- InGaAl8P8Sb2 (space group C2): r2SCAN+D3(BJ) (remark: doubtful: it includes the strain energy of another functional's geometry) E$_{mix}$ (ref. InAl$_4$P$_4$Sb and GaAl$_4$P$_4$Sb, both Imm2) 1.198 meV/atom